Simulation summary

crystal & space group & case & theory & electronic density of states near the Fermi level (within about 0.4 eV) [states/eV per atom] \\
\hline
SnCd$_5$Se$_5$Te & P3m1 & keeping the SnGe$_5$Se$_5$Te lattice & HSE & 0.101 \\